Calculated properties

DFT (r2SCAN) gives tetragonal VNi2Al2Ga in I4/mmm a density of states within about 0.4 eV of the Fermi level of 0.491 states/eV per atom, a highest zone-centre vibration of the computed cell of 390.8 cm⁻¹ and an energy of mixing from VNi2Al3 and VNi2Ga3 in the P4/mmm structure of -19.93 meV/atom.
PET-OMAD-S (machine-learned potential) gives BaPdZn2 in R-3m (on the lattice of BaCuZn2) a lowest optical phonon at the zone centre (negative if imaginary) of 55.54 cm⁻¹.